DFT results

crystal & symmetry & system & functional & r2SCAN phonon-limited temperature coefficient of resistivity α at room temperature with any correction for spin-orbit coupling [% per K] \\
\hline
Ca$_{7}$LuPd$_{8}$ & Pm$\bar{3}$m & spin-orbit: if heavy & Ziman's formula (on r2SCAN's electron-phonon coupling, with PBEsol's spin-orbit correction) & 0.344 \\
Pd$_{3}$Ag$_{2}$Au$_{3}$ & I$\bar{4}$m2 & spin-orbit: if heavy & Ziman's formula (on r2SCAN's electron-phonon coupling, with PBEsol's spin-orbit correction) & 0.350 \\